{"compound": "(0001)-oriented β-Si3N4 surface", "system": "film 4.4 angstroms in thickness", "measured": "Si3N4 (phase not stated): mean surface energy 1.8 J/m² (clean powder)", "method": "DFT-LDA", "remark": "doubtful: it includes the strain energy of another functional's geometry", "γ_surf [J/m^2]": 3.2}
{"compound": "(100)-oriented monoclinic CoMo2S4 surface", "space_group": "C2/m, #12", "system": "film 5.6 angstroms in thickness", "method": "RPBE", "average DOS within approximately ±0.2 eV of the Fermi level [states/eV per atom]": 0.914}
{"compound": "SrCu2Sb2", "space_group": "P4/nmm", "method": "DFT (PBEsol)", "average DOS within approximately ±0.4 eV of the Fermi level [states/eV per atom]": 0.288}
{"compound": "tetragonal Mo4Cu4Na3KN8", "space_group": "I-4m2, #119", "method": "PET-OMAD-S (machine-learned potential)", "enthalpy of formation [eV atom⁻¹]": 0.0}
{"compound": "Al2O3", "space_group": "R-3", "system": "Sn substituting for Al (site 1 of 3), 1 in 16", "method": "revTPSS", "cell spin magnetic moment [μB]": 0.926, "largest atomic spin magnetic moment [μB]": 0.311}
{"compound": "(010)-oriented orthorhombic AlIn2P3 surface", "space_group": "Imm2, #44", "system": "film 18.2 angstroms in thickness", "method": "DFT (PBEsol)", "γ_surf [J/m^2]": 0.7}
{"compound": "tetragonal TiZrPb2O6", "space_group": "P4mm, #99", "method": "GW (G0W0@PBE)", "theoretical Eg [eV]": 3.6}
{"compound": "LaPtGe", "space_group": "I41md", "system": "(110) surface, 6.1 Å film", "method": "r2SCAN+rVV10", "average DOS within approximately ±0.2 eV of the Fermi level [states/eV per atom]": 0.640}